Calculated properties

Q: What does r2SCAN with HSE06 band edges give for Ta₃Pb on top of amorphous HfO₂ (remark: a learned potential made the glass; doubtful)?
A: The hole injection barrier is 3.69 eV.

Task: estimate the r2SCAN+rVV10 result for Pa-3 PdSb2(100) on Fd-3m Si(111).
Answer: shortest interatomic distance across the interface 2.49 Å

Task: estimate the r2SCAN+rVV10 with HSE06 band edges result for F-43m BAs(110) on top of F-43m GaP(110).
Answer: ΔE_v (BAs relative to GaP) 0.814 eV and ΔE_c (BAs relative to GaP) 0.355 eV

Task: estimate the r2SCAN+rVV10 result for R3m BaTiO₃(11-20) deposited on Fd-3m Si(110).
Answer: work of separation 1.86 J/m2, shortest interatomic distance across the interface 1.70 Å and dipole potential step across the interface -1.39 eV

Task: estimate the an estimate of the branch point (r2SCAN) result for wurtzite ZnO (space group P63mc).
Answer: branch-point energy E_BP above the valence-band edge 2.39 eV

Task: estimate the r2SCAN+rVV10 with HSE06 band edges result for the Fm-3m Al(100)/Fm-3m RbI(110) interface, fit 3 (remark: this method failed a lab check: a barrier's change between two metals on one substrate).
Answer: electron injection barrier 2.20 eV and hole injection barrier 2.40 eV

Task: estimate the r2SCAN+rVV10 with HSE06 band edges result for the P6₄22 TaSi₂(10-10)/F-43m ZnSe(110) interface (remark: this method failed a lab check: a barrier's change between two metals on one substrate).
Answer: electron injection barrier 0.874 eV and hole injection barrier 1.47 eV

Task: estimate the r2SCAN+rVV10 result for F-43m CdS(110) on Fm-3m PbS(100), fit 3.
Answer: work of separation 0.393 J/m2, shortest interatomic distance across the interface 2.73 Å and dipole potential step across the interface 1.24 eV

Task: estimate the r2SCAN+rVV10 result for I4/mmm TiGa₃(001) deposited on I4/mmm TiH₂(101).
Answer: work of separation 2.60 J/m2, shortest interatomic distance across the interface 1.86 Å and work function difference (TiGa₃ minus TiH₂) 0.206 eV

Task: estimate the HSE06 with spin–orbit coupling result for the ZnCdSe (Zn content 56.25%)–Zn₀.₈₁₂₅Cd₀.₁₂₅Mg₀.₀₆₂₅S₀.₁₈₇₅Se₀.₈₁₂₅ heterointerface on a (001) Zn₀.₇₅Cd₀.₂₅Se substrate.
Answer: ΔE_c (Zn₀.₈₁₂₅Cd₀.₁₂₅Mg₀.₀₆₂₅S₀.₁₈₇₅Se₀.₈₁₂₅ relative to Zn₀.₅₆₂₅Cd₀.₄₃₇₅Se) 0.319 eV, ΔE_v (Zn₀.₅₆₂₅Cd₀.₄₃₇₅Se relative to Zn₀.₈₁₂₅Cd₀.₁₂₅Mg₀.₀₆₂₅S₀.₁₈₇₅Se₀.₈₁₂₅) 0.123 eV, computed band gap of Zn₀.₅₆₂₅Cd₀.₄₃₇₅Se 1.79 eV and computed band gap of Zn₀.₈₁₂₅Cd₀.₁₂₅Mg₀.₀₆₂₅S₀.₁₈₇₅Se₀.₈₁₂₅ 2.23 eV

Task: estimate the r2SCAN+rVV10 result for Fm-3m Al(111) on P-6m2 MoC(11-20), fit 3.
Answer: work of separation 3.78 J/m2, shortest interatomic distance across the interface 2.08 Å and work function difference (Al minus MoC) -0.125 eV

Q: What does r2SCAN+rVV10 give for Fm-3m BaO(100) deposited on F-43m NbRuSb(100)?
A: The work of separation is 0.973 J/m2, the shortest interatomic distance across the interface is 2.08 Å and the dipole potential step across the interface is -1.89 eV.

Q: What does r2SCAN+rVV10 give for P-62m Pd2Si(10-10) on Pmc21 AlGaN2(010) [wurtzite (10-10)]?
A: The shortest interatomic distance across the interface is 1.79 Å and the dipole potential step across the interface is 0.272 eV.

Q: What does r2SCAN+rVV10 give for 1L-CaI₂/1L-MoSTe?
A: The binding energy between the layers is 11.3 meV/Å², the interlayer distance is 3.93 Å and the interlayer dipole step is -0.0536 eV.

Q: What does r2SCAN+rVV10 with HSE06 band edges give for 1L-InSe/1L-GaS (remark: this method failed a lab check: barrier for holes)?
A: The ΔE_v (GaS relative to InSe) is -0.381 eV.

Task: estimate the r2SCAN+rVV10 result for Pnma SrCaSi(001) deposited on R-3m KNdS₂(0001).
Answer: work of separation 0.655 J/m2, shortest interatomic distance across the interface 2.97 Å and dipole potential step across the interface 3.11 eV